Simulation summary

formula & space group & case & theory & remark & mean distance from the Tc site to its 6 nearest neighbours [Å] \\
\hline
trigonal Tc$_3$Si$_2$Te$_6$ & P$\bar{3}$1c, no. 163 & lattice fixed to that of Mn$_3$Si$_2$Te$_6$ & r2SCAN meta-GGA & doubtful: a missing or small moment may come from starting with too little spin, or none & 2.852 \\